First-principles data

- amorphous InGaZnO4 of low density (4.75 g/cm³), O atom (bonded to 1 In and 2 Ga at 1.81 to 2.22 Å), defect-free, quenched sample 2: r2SCAN with semicore states (remark: such values missed their lab check; a learned potential made the glass) ¹⁷O QCC (C_Q) 5.44 MHz